Computed values

Compound & Symmetry & Case & Method & Remark & Result \\
\hline
monoclinic ZrO2 & P21/c & Sr on Zr's site & DFT-r2SCAN & - & Sr–O nearest-neighbour bond length for charge -1 2.29 angstrom; Δr(Sr) from the lattice site, q = -1 0.17 angstrom \\
sinoite (Si₂ON₂) & - & strontium atom occupying a silicon lattice site (Sr_Si) & DD-RSH-CAM & this charge state isn't settled & Sr–O nearest-neighbour bond length for charge +4 2.40 angstrom; Δr(Sr) from the lattice site, q = +4 2.75 angstrom; Sr–O nearest-neighbour bond length for charge +3 2.22 angstrom; Δr(Sr) from the lattice site, q = +3 2.68 angstrom; Sr–O nearest-neighbour bond length for charge +2 2.24 angstrom; Δr(Sr) from the lattice site, q = +2 2.49 angstrom \\